Calculated properties

WC run on Ti3Nb2AlRu6 in C2/m (remark: doubtful: it includes the strain energy of another functional's geometry) finished: enthalpy of mixing ΔH_mix from the P4/mmm end members TiNbRu2 and TiAlRu2 = -61.10 meV per atom